DFT results

With HSE06, we obtain for the Ca-Co-Sn compound CaCo2Sn2 (space group I4/mmm) a lowest optical phonon at the zone centre (negative if imaginary) of 101.0 cm⁻¹.